Relaxed structures from a DFT study of In on Ga's site at the Ga core of the Lomer edge dislocation in GaP (F-43m)

They can include metastable forms and reference structures, such as a clean host or a free molecule. Learned potentials proposed many of the starting structures, and made any amorphous part.

The defect in the dipole's cell (Ga279InP280), relaxed in r2SCAN:
560
Lattice="19.1433 -19.3605 -1.9294 19.1434 19.3605 1.9258 0 0 15.4207" pbc="T T T"
P 10.206 -5.249 -0.127
Ga 19.17 -17.302 -0.002
P 17.366 -15.87 -0.002
P 21.183 -15.919 -0.002
Ga 19.656 -11.771 -0.002
Ga 23.492 -11.803 -0.002
Ga 15.911 -11.673 -0.001
Ga 12.147 -11.507 -0.002
P 25.491 -10.455 -0.003
P 21.592 -10.387 -0.003
P 10.207 -10.256 -0.001
P 14.08 -10.264 -0.002
P 17.82 -10.336 -0.002
Ga 8.272 -6.446 -0.024
Ga 12.141 -6.446 -0.024
Ga 15.87 -6.307 -0.001
Ga 19.593 -6.222 -0.003
Ga 23.45 -6.208 -0.003
Ga 27.379 -6.126 -0.003
Ga 31.323 -6.126 -0.003
P 6.463 -5.021 -0.001
P 13.95 -5.021 -0.001
P 17.659 -4.841 -0.003
P 21.469 -4.827 -0.003
P 25.355 -4.771 -0.003
P 33.346 -4.771 -0.003
P 29.351 -4.656 -0.003
Ga 8.994 -1.163 -0.018
Ga 11.419 -1.162 -0.017
Ga 5.322 -0.789 0.001
Ga 15.092 -0.788 -0.001
Ga 1.468 -0.715 0
Ga 18.946 -0.715 -0.001
Ga 22.831 -0.671 -0.002
Ga 35.871 -0.67 -0.003
Ga 26.782 -0.576 -0.002
Ga 31.92 -0.576 -0.003
P 18.787 -18.648 1.926
Ga 21.396 -14.552 1.925
Ga 17.585 -14.51 1.926
P 23.404 -13.199 1.925
P 19.543 -13.139 1.925
P 15.838 -12.998 1.926
Ga 10.207 -8.965 1.927
Ga 14.069 -8.969 1.926
Ga 17.822 -8.996 1.926
Ga 21.597 -8.997 1.925
Ga 25.484 -9.024 1.925
Ga 29.351 -9.033 1.925
P 8.273 -7.705 1.927
P 12.141 -7.705 1.926
P 15.945 -7.623 1.926
P 19.689 -7.59 1.925
P 23.53 -7.612 1.925
P 27.417 -7.562 1.925
In 10.208 -3.909 1.933
Ga 6.556 -3.706 1.927
Ga 13.858 -3.706 1.926
Ga 17.483 -3.484 1.925
Ga 21.292 -3.453 1.925
Ga 25.225 -3.373 1.925
Ga 33.476 -3.373 1.925
Ga 29.351 -3.224 1.925
P 8.354 -2.315 1.925
P 12.06 -2.315 1.926
P 4.889 -2.128 1.927
P 15.524 -2.127 1.926
P 19.297 -2.064 1.926
P 23.149 -2.033 1.925
P 35.552 -2.033 1.924
P 27.153 -1.928 1.925
P 31.548 -1.928 1.925
Ga 7.858 1.835 1.927
Ga 12.557 1.836 1.926
Ga 3.885 2.015 1.927
Ga 16.529 2.015 1.926
Ga 20.388 2.058 1.926
Ga 24.174 2.117 1.926
Ga 34.528 2.118 1.924
Ga 27.701 2.574 1.925
Ga 31.001 2.574 1.925
P 10.207 2.989 1.927
P 5.988 3.335 1.927
P 14.427 3.335 1.926
P 18.375 3.442 1.926
P 22.192 3.49 1.926
P 25.758 3.769 1.925
P 32.944 3.77 1.925
P 29.351 4.12 1.925
Ga 8.268 7.418 1.927
Ga 12.147 7.418 1.926
Ga 16.066 7.557 1.926
Ga 19.902 7.589 1.926
Ga 23.647 7.687 1.926
Ga 27.411 7.853 1.925
P 10.207 8.884 1.927
P 14.067 8.905 1.926
P 17.966 8.973 1.926
P 21.738 9.024 1.925
P 25.478 9.096 1.925
Ga 19.964 13.138 1.925
Ga 23.688 13.053 1.925
Ga 16.108 13.152 1.926
P 18.088 14.533 1.926
P 21.898 14.519 1.925
Ga 19.17 -17.302 3.853
P 17.366 -15.87 3.853
P 21.183 -15.918 3.853
Ga 19.656 -11.771 3.853
Ga 23.492 -11.802 3.853
Ga 15.91 -11.673 3.853
Ga 12.147 -11.507 3.854
P 25.491 -10.455 3.853
P 21.592 -10.386 3.853
P 10.207 -10.256 3.854
P 14.08 -10.264 3.853
P 17.82 -10.336 3.853
Ga 8.271 -6.447 3.877
Ga 12.143 -6.447 3.877
Ga 15.869 -6.307 3.853
Ga 19.592 -6.222 3.854
Ga 23.45 -6.208 3.853
Ga 27.379 -6.126 3.852
Ga 31.323 -6.126 3.852
P 6.463 -5.02 3.855
P 13.951 -5.02 3.854
P 17.659 -4.841 3.854
P 21.469 -4.828 3.853
P 25.355 -4.771 3.852
P 33.346 -4.771 3.852
P 29.351 -4.656 3.852
Ga 8.995 -1.162 3.869
Ga 11.419 -1.161 3.869
Ga 5.322 -0.789 3.853
Ga 15.092 -0.788 3.852
Ga 1.468 -0.714 3.855
Ga 18.947 -0.714 3.853
Ga 22.831 -0.67 3.853
Ga 35.87 -0.67 3.852
Ga 26.782 -0.576 3.853
Ga 31.92 -0.576 3.852
P 7.418 0.536 3.867
P 12.996 0.537 3.866
P 3.517 0.668 3.856
P 16.897 0.669 3.854
P 20.771 0.713 3.853
P 24.657 0.784 3.853
P 34.045 0.785 3.852
P 28.231 1.293 3.852
P 30.471 1.294 3.852
Ga 10.207 4.455 3.854
Ga 6.15 4.718 3.854
Ga 14.265 4.718 3.854
Ga 18.162 4.809 3.853
Ga 21.974 4.85 3.853
Ga 25.659 5.091 3.853
Ga 33.043 5.092 3.852
Ga 29.351 5.367 3.852
P 8.246 5.973 3.854
P 12.168 5.973 3.854
P 16.153 6.162 3.854
P 20.016 6.221 3.853
P 23.72 6.362 3.853
P 27.417 6.571 3.853
P 31.284 6.571 3.852
Ga 14.074 10.337 3.854
Ga 17.961 10.363 3.854
Ga 21.735 10.365 3.853
Ga 25.489 10.391 3.853
P 16.028 11.748 3.854
P 23.612 11.737 3.853
P 12.141 11.798 3.854
P 19.868 11.77 3.853
Ga 18.265 15.908 3.854
Ga 22.074 15.876 3.853
P 20.26 17.297 3.853
P 10.207 -5.251 3.987
P 18.789 -18.649 5.78
Ga 21.396 -14.551 5.781
Ga 17.585 -14.51 5.78
P 23.403 -13.196 5.782
P 19.542 -13.139 5.781
P 15.838 -12.998 5.78
Ga 10.207 -8.971 5.786
Ga 14.083 -8.987 5.792
Ga 17.824 -8.996 5.781
Ga 21.598 -8.997 5.78
Ga 25.484 -9.023 5.78
Ga 29.351 -9.032 5.78
P 8.257 -7.732 5.801
P 12.157 -7.732 5.801
P 15.947 -7.625 5.781
P 19.69 -7.59 5.781
P 23.53 -7.612 5.78
P 27.417 -7.562 5.78
Ga 10.207 -3.878 5.829
Ga 6.578 -3.712 5.784
Ga 13.836 -3.712 5.784
Ga 17.463 -3.482 5.781
Ga 21.284 -3.452 5.78
Ga 25.222 -3.373 5.78
Ga 33.479 -3.373 5.78
Ga 29.351 -3.224 5.78
P 8.453 -2.424 5.783
P 11.961 -2.424 5.784
P 4.918 -2.126 5.782
P 15.495 -2.126 5.781
P 19.283 -2.065 5.781
P 23.143 -2.033 5.78
P 35.558 -2.033 5.779
P 27.152 -1.928 5.78
P 31.55 -1.928 5.78
Ga 7.852 1.849 5.789
Ga 12.562 1.85 5.789
Ga 3.884 2.015 5.783
Ga 16.53 2.016 5.782
Ga 20.388 2.058 5.781
Ga 24.174 2.117 5.78
Ga 34.528 2.118 5.779
Ga 27.701 2.574 5.78
Ga 31.001 2.574 5.78
P 10.207 2.995 5.785
P 5.983 3.342 5.787
P 14.431 3.342 5.786
P 18.375 3.442 5.782
P 22.193 3.49 5.781
P 25.758 3.769 5.78
P 32.944 3.77 5.78
P 29.351 4.12 5.78
Ga 8.268 7.418 5.782
Ga 12.147 7.418 5.782
Ga 16.066 7.558 5.781
Ga 19.902 7.589 5.781
Ga 23.647 7.687 5.779
Ga 27.411 7.853 5.78
P 10.207 8.884 5.782
P 14.067 8.906 5.781
P 17.966 8.973 5.781
P 21.738 9.024 5.78
P 25.478 9.096 5.78
Ga 19.965 13.138 5.782
Ga 23.688 13.053 5.78
Ga 16.108 13.152 5.782
P 18.088 14.533 5.781
P 21.898 14.519 5.782
Ga 19.171 -17.303 7.708
P 17.367 -15.871 7.707
P 21.184 -15.919 7.708
Ga 19.657 -11.771 7.708
Ga 23.491 -11.799 7.708
Ga 15.916 -11.68 7.712
Ga 12.148 -11.512 7.711
P 25.491 -10.453 7.708
P 21.591 -10.385 7.708
P 10.207 -10.262 7.712
P 14.085 -10.276 7.716
P 17.821 -10.337 7.709
Ga 8.291 -6.42 7.714
Ga 12.124 -6.42 7.713
Ga 15.87 -6.309 7.709
Ga 19.591 -6.22 7.708
Ga 23.448 -6.208 7.708
Ga 27.378 -6.125 7.708
Ga 31.323 -6.125 7.707
P 10.207 -5.171 7.732
P 6.461 -5.023 7.71
P 13.954 -5.023 7.71
P 17.656 -4.839 7.709
P 21.467 -4.827 7.708
P 25.354 -4.77 7.708
P 33.347 -4.77 7.707
P 29.351 -4.655 7.708
Ga 8.996 -1.181 7.71
Ga 11.418 -1.181 7.711
Ga 5.325 -0.788 7.71
Ga 15.089 -0.787 7.709
Ga 1.47 -0.714 7.71
Ga 18.944 -0.714 7.708
Ga 22.829 -0.67 7.708
Ga 35.872 -0.67 7.707
Ga 26.781 -0.576 7.708
Ga 31.921 -0.576 7.707
P 7.424 0.522 7.71
P 12.99 0.522 7.71
P 3.519 0.668 7.71
P 16.895 0.668 7.709
P 20.769 0.712 7.708
P 24.656 0.783 7.708
P 34.046 0.784 7.706
P 28.231 1.292 7.707
P 30.471 1.293 7.707
Ga 10.207 4.458 7.711
Ga 6.148 4.723 7.713
Ga 14.267 4.723 7.712
Ga 18.162 4.809 7.709
Ga 21.974 4.85 7.708
Ga 25.658 5.091 7.708
Ga 33.043 5.091 7.707
Ga 29.351 5.366 7.707
P 8.246 5.975 7.71
P 12.168 5.975 7.71
P 16.155 6.165 7.711
P 20.016 6.221 7.709
P 23.72 6.362 7.707
P 27.417 6.569 7.707
P 31.284 6.57 7.707
Ga 14.074 10.337 7.709
Ga 17.96 10.363 7.709
Ga 21.733 10.364 7.708
Ga 25.475 10.374 7.718
P 16.028 11.748 7.709
P 23.61 11.735 7.708
P 12.141 11.798 7.709
P 19.867 11.77 7.709
Ga 18.274 15.908 7.709
Ga 22.094 15.878 7.708
P 20.274 17.296 7.708
P 18.789 -18.648 9.636
Ga 21.397 -14.551 9.635
Ga 17.589 -14.515 9.636
P 23.403 -13.196 9.634
P 19.543 -13.14 9.636
P 15.842 -13.006 9.636
Ga 10.207 -8.968 9.637
Ga 14.073 -8.974 9.637
Ga 17.823 -8.997 9.636
Ga 21.597 -8.996 9.636
Ga 25.483 -9.023 9.636
Ga 29.351 -9.032 9.635
P 8.269 -7.713 9.638
P 12.145 -7.713 9.637
P 15.947 -7.625 9.637
P 19.689 -7.589 9.636
P 23.529 -7.611 9.635
P 27.417 -7.562 9.635
Ga 10.207 -3.879 9.638
Ga 6.579 -3.713 9.638
Ga 13.835 -3.713 9.637
Ga 17.462 -3.482 9.636
Ga 21.283 -3.452 9.636
Ga 25.222 -3.372 9.635
Ga 33.48 -3.372 9.635
Ga 29.351 -3.224 9.635
P 8.452 -2.424 9.636
P 11.962 -2.424 9.637
P 4.919 -2.126 9.638
P 15.495 -2.126 9.636
P 19.282 -2.064 9.636
P 23.143 -2.033 9.636
P 35.558 -2.033 9.634
P 27.151 -1.928 9.635
P 31.55 -1.928 9.635
Ga 7.857 1.837 9.637
Ga 12.557 1.838 9.636
Ga 3.886 2.015 9.638
Ga 16.528 2.015 9.636
Ga 20.387 2.057 9.635
Ga 24.173 2.116 9.635
Ga 34.529 2.117 9.634
Ga 27.701 2.573 9.635
Ga 31.001 2.573 9.635
P 10.207 2.991 9.637
P 5.988 3.336 9.637
P 14.426 3.336 9.636
P 18.374 3.442 9.636
P 22.191 3.488 9.635
P 25.757 3.768 9.634
P 32.945 3.768 9.634
P 29.351 4.118 9.634
Ga 8.268 7.42 9.637
Ga 12.147 7.42 9.637
Ga 16.067 7.561 9.637
Ga 19.901 7.589 9.636
Ga 23.642 7.68 9.639
Ga 27.41 7.848 9.637
P 10.207 8.886 9.637
P 14.067 8.907 9.637
P 17.966 8.975 9.637
P 21.737 9.023 9.636
P 25.472 9.084 9.643
Ga 19.967 13.14 9.636
Ga 23.687 13.051 9.636
Ga 16.11 13.153 9.637
P 18.09 14.534 9.636
P 21.902 14.521 9.636
P 10.207 -5.17 11.544
Ga 19.171 -17.303 11.564
P 17.367 -15.871 11.565
P 21.183 -15.918 11.563
Ga 19.657 -11.772 11.563
Ga 23.492 -11.803 11.563
Ga 15.917 -11.681 11.561
Ga 12.148 -11.512 11.563
P 25.491 -10.455 11.563
P 21.593 -10.387 11.563
P 10.207 -10.263 11.562
P 14.086 -10.276 11.557
P 17.821 -10.337 11.564
Ga 8.291 -6.419 11.562
Ga 12.123 -6.419 11.562
Ga 15.87 -6.309 11.564
Ga 19.591 -6.22 11.563
Ga 23.449 -6.208 11.563
Ga 27.378 -6.125 11.563
Ga 31.323 -6.125 11.563
P 6.46 -5.023 11.565
P 13.953 -5.023 11.564
P 17.656 -4.839 11.564
P 21.467 -4.827 11.563
P 25.354 -4.77 11.563
P 33.347 -4.77 11.563
P 29.351 -4.655 11.563
Ga 8.996 -1.181 11.562
Ga 11.418 -1.181 11.563
Ga 5.325 -0.788 11.566
Ga 15.088 -0.788 11.564
Ga 1.47 -0.714 11.565
Ga 18.944 -0.714 11.564
Ga 22.829 -0.67 11.563
Ga 35.872 -0.67 11.562
Ga 26.781 -0.576 11.563
Ga 31.921 -0.576 11.562
P 7.424 0.522 11.564
P 12.99 0.522 11.563
P 3.519 0.668 11.565
P 16.894 0.668 11.563
P 20.769 0.712 11.563
P 24.656 0.784 11.563
P 34.046 0.784 11.562
P 28.231 1.293 11.563
P 30.471 1.293 11.563
Ga 10.207 4.458 11.563
Ga 6.148 4.723 11.562
Ga 14.266 4.722 11.562
Ga 18.161 4.809 11.563
Ga 21.969 4.845 11.564
Ga 25.657 5.088 11.563
Ga 33.045 5.088 11.562
Ga 29.351 5.363 11.563
P 8.246 5.975 11.564
P 12.168 5.975 11.563
P 16.154 6.164 11.563
P 20.015 6.221 11.564
P 23.716 6.354 11.563
P 27.417 6.565 11.563
P 31.285 6.565 11.562
Ga 14.075 10.338 11.565
Ga 17.961 10.364 11.564
Ga 21.734 10.363 11.563
Ga 25.485 10.386 11.563
P 16.028 11.749 11.564
P 23.611 11.735 11.563
P 12.141 11.799 11.565
P 19.869 11.771 11.564
Ga 18.275 15.909 11.564
Ga 22.095 15.878 11.564
P 20.275 17.296 11.564
P 18.787 -18.648 13.492
Ga 21.396 -14.552 13.491
Ga 17.585 -14.51 13.492
P 23.404 -13.199 13.491
P 19.543 -13.139 13.491
P 15.838 -12.998 13.492
Ga 10.207 -8.97 13.488
Ga 14.083 -8.987 13.481
Ga 17.825 -8.996 13.491
Ga 21.598 -8.997 13.49
Ga 25.484 -9.024 13.49
Ga 29.351 -9.033 13.49
P 8.256 -7.733 13.474
P 12.158 -7.732 13.473
P 15.948 -7.625 13.492
P 19.691 -7.59 13.49
P 23.53 -7.612 13.49
P 27.417 -7.562 13.49
Ga 10.206 -3.878 13.451
Ga 6.579 -3.713 13.491
Ga 13.835 -3.713 13.491
Ga 17.463 -3.482 13.491
Ga 21.284 -3.452 13.491
Ga 25.222 -3.372 13.49
Ga 33.479 -3.372 13.49
Ga 29.351 -3.224 13.49
P 8.453 -2.424 13.489
P 11.961 -2.424 13.49
P 4.918 -2.127 13.493
P 15.495 -2.126 13.492
P 19.283 -2.064 13.491
P 23.143 -2.033 13.491
P 35.558 -2.033 13.49
P 27.152 -1.928 13.49
P 31.55 -1.928 13.49
Ga 7.853 1.849 13.486
Ga 12.561 1.848 13.485
Ga 3.885 2.015 13.492
Ga 16.53 2.016 13.49
Ga 20.387 2.057 13.491
Ga 24.174 2.116 13.491
Ga 34.528 2.117 13.49
Ga 27.701 2.573 13.491
Ga 31.001 2.573 13.491
P 10.207 2.994 13.489
P 5.983 3.342 13.488
P 14.431 3.341 13.488
P 18.375 3.442 13.491
P 22.191 3.489 13.492
P 25.757 3.768 13.491
P 32.945 3.769 13.491
P 29.351 4.118 13.491
Ga 8.268 7.418 13.492
Ga 12.147 7.418 13.492
Ga 16.066 7.557 13.492
Ga 19.901 7.588 13.491
Ga 23.641 7.679 13.488
Ga 27.41 7.848 13.489
P 10.207 8.884 13.492
P 14.066 8.906 13.492
P 17.965 8.973 13.492
P 21.737 9.023 13.491
P 25.472 9.084 13.484
Ga 19.967 13.14 13.491
Ga 23.688 13.051 13.491
Ga 16.11 13.153 13.492
P 18.09 14.534 13.492
P 21.902 14.521 13.491
P 7.418 0.536 15.408
P 12.996 0.536 15.408
P 3.517 0.668 15.42
P 16.897 0.669 15.418
P 20.771 0.712 15.419
P 24.657 0.784 15.419
P 34.045 0.785 15.417
P 28.231 1.293 15.418
P 30.471 1.293 15.418
Ga 10.207 4.455 15.42
Ga 6.15 4.718 15.42
Ga 14.265 4.718 15.419
Ga 18.162 4.809 15.419
Ga 21.973 4.85 15.419
Ga 25.658 5.091 15.418
Ga 33.043 5.091 15.418
Ga 29.351 5.366 15.418
P 8.246 5.973 15.42
P 12.168 5.973 15.419
P 16.153 6.162 15.419
P 20.015 6.221 15.419
P 23.72 6.362 15.419
P 27.417 6.569 15.419
P 31.284 6.57 15.418
Ga 14.074 10.337 15.419
Ga 17.96 10.362 15.419
Ga 21.733 10.364 15.418
Ga 25.475 10.373 15.408
P 16.027 11.748 15.419
P 23.61 11.735 15.418
P 12.141 11.798 15.419
P 19.867 11.77 15.418
Ga 18.274 15.908 15.419
Ga 22.094 15.878 15.419
P 20.274 17.296 15.419
